Computed values

| compound | space group | system | method | remark | result |
|---|---|---|---|---|---|
| GaIn5P3As3 | Pm | neutral vacancy on the In sublattice (site 2 of 5), 24-site supercell, all Δμ = 0 relative to the elemental phases | PBEsol | doubtful | formation energy 3.1 eV |
| intermetallic CoPt4Zn | P4/mmm | - | TASK | - | net magnetic moment 0.5 μB/atom |
| Cu3GaOs4La2C2 | I4mm | - | HSE06 | - | volume 16 Å³/atom |
| Hg2CdSeTe2(100) | Imm2 | d_slab = 11.3 Å | HSE06 | - | ionization energy 5.5 eV |
| NaKTeBr6 | P312 | neutral Li interstitial, 27-site supercell, all Δμ = 0 relative to the elemental phases | LDA | doubtful: it includes the strain energy of another functional's geometry | formation energy -1.6 eV |
| Mg5Rh6Cu | Immm | - | PET-MAD-S 1.6 (machine-learned potential) | - | shear modulus (Hill average) 68.82 GPa; Young's modulus (Hill average) 175.2 GPa; Poisson's ratio (Hill average) 0.273; longitudinal speed of sound in a polycrystal 5.332 km/s; transverse speed of sound in a polycrystal 2.980 km/s; elastic Debye temperature 406.6 K |
| Cu3WMo3YO12 | R-3 | - | MACE-MPA-0 (machine-learned potential) | - | shear modulus (Hill average) 62.96 GPa; Young's modulus (Hill average) 171.5 GPa; highest zone-centre vibration of the computed cell 754.3 cm⁻¹; energy of mixing from YW4Cu3O12 and YMo4Cu3O12 in the Im-3 structure -25.13 meV/atom; Poisson's ratio (Hill average) 0.362; longitudinal speed of sound in a polycrystal 6.558 km/s |
| MnFe4Ni15 | P4/mmm | - | LDA (VWN) | - | density of states within about 0.4 eV of the Fermi level 0.940 states/eV per atom; spin polarisation near the Fermi level -40.96 %; largest spin moment on one atom 3.151 μB |
| GeS | Amm2 | Ga substituting for Ge (4-fold site), 1 in 12 | HSE06 | - | density of states within about 0.4 eV of the Fermi level 0.120 states/eV per atom |
| radium tin fluoride (RaSnF6) | R-3 | neutral Li interstitial, 24-site supercell, all Δμ = 0 relative to the elemental phases | HSE06 | - | formation energy -0.5 eV |
| half-Heusler NiMgSb | F-43m | Mg-site Cd, 1 out of 8 | HSE06 | - | substitution energy 0.9 eV |
| InGa2AlP4 | I-4 | neutral Al vacancy, 40-atom cell | DD-r²SCANH | - | calculated widest gap near the Fermi level 1.425 eV; calculated gap between filled and empty levels 0.639 eV; net spin moment of the cell 3 μB; largest spin moment on one atom 0.368 μB |
| Sr2GeO4 | P21/c | - | LC-ωPBE | - | calculated widest gap near the Fermi level 11.14 eV; calculated gap between filled and empty levels 11.14 eV |
| CoLaPO | - | film with its surfaces parallel to the (100) planes, thickness ~10 Å, Nd replacing the outermost La atoms | PBEsol | - | density of states within about 0.2 eV of the Fermi level 0.541 states/eV per atom; spin polarisation near the Fermi level 44.63 %; largest spin moment on one atom 2.860 μB |
| titanium sulfide (TiS3) | P21/m | S-site Al (site 2 of 3), 1 out of 24 | r²SCAN+D3(BJ) | - | substitution energy 0.6 eV |
| CdHg2S3 | Cc | - | HLE16 | - | calculated band gap 1.3 eV |
| intermetallic Mg2RuPt9 | P4/mmm | Ru-site Fe, 1 out of 4 | r2SCAN | doubtful: the cells may be in different spin or electronic states, so their differences needn't come from the stated change | density of states within about 0.4 eV of the Fermi level 0.768 states/eV per atom; net spin moment of the cell 8.75 μB |
| intermetallic ScZn2(10-10) | P63/mmc | d_slab = 4.5 Å | PET-OMAD-S (machine-learned potential) | - | surface energy 1.4 J/m2 |
| yttrium scandium aluminum nitride (YSc4AlN6) | C2/m | - | PET-OMat-S+D3(BJ) (machine-learned potential) | without LO-TO splitting | highest zone-center phonon frequency 653 cm-1 |
| W6PCl17 | Imm2 | neutral F interstitial, cell size N_atoms = 24 | rVV10 | - | net spin moment of the cell 1 μB |
| Ga5In3P2Sb6 | Pmm2 | neutral Ga on the Sb site (site 3 of 6), cell size N_atoms = 32 | HSE06 | - | calculated gap between filled and empty levels 0.000 eV |
| Cd2Zn4S3Se3 | Cm | - | HSE06 | - | median energy of the optical transitions 6.769 eV |
| V9ZnSi17 | C2 | - | optB88-vdW | - | density of states within about 0.4 eV of the Fermi level 0.464 states/eV per atom |
| hafnium palladium phosphide (Hf2PdP2) | P63/mmc | (10-10) facet, d_slab = 13.5 Å | HSE06 | - | density of states within about 0.2 eV of the Fermi level 0.252 states/eV per atom |
| GaInNAs(010) | Cm | d_slab = 9.2 Å | HSE06 | - | electron affinity 4.4 eV |
| indium gallium nitride (In3Ga2N5) | Imm2 | N-site Sb (site 3 of 3), 1 out of 15 | r2SCAN | - | calculated gap between filled and empty levels 0.000 eV |
| zirconium niobium carbide (Zr4NbC5) | I4/mmm | - | r2SCAN | - | formation energy -1.0 eV/atom |
| beta-As2Te3 | R-3m | As-site Li, 1 out of 14 | r²SCAN+rVV10 | - | lattice constant a 4.039 Å; lattice constant c 29.74 Å; mean distance from the doped site to its 6 nearest neighbours 2.941 Å; change in volume per atom -0.924 % |
| titanium cobalt germanide (Ti4Co7Ge6) | Im-3m | Ti-site Ni, 25% Ni substitution | HSE06 | - | density of states within about 0.4 eV of the Fermi level 0.297 states/eV per atom |
| tetragonal Pt2Si | - | Si-site Nb, 1 out of 8 | r2SCAN | - | density of states within about 0.4 eV of the Fermi level 0.279 states/eV per atom |
| brownmillerite Al2Ca2O5 | - | Ca-site Pd, 25% Pd substitution | HISS | - | calculated widest gap near the Fermi level 3.540 eV; calculated gap between filled and empty levels 3.540 eV; net spin moment of the cell 2 μB; largest spin moment on one atom 1.443 μB |
| intermetallic BaMgAu2 | - | film with its surfaces parallel to the (11-20) planes, around 14 Å in thickness, indices relative to the ordered structure's axes, outermost Au exchanged for Pd | HSE12 | - | work function 2.9 eV |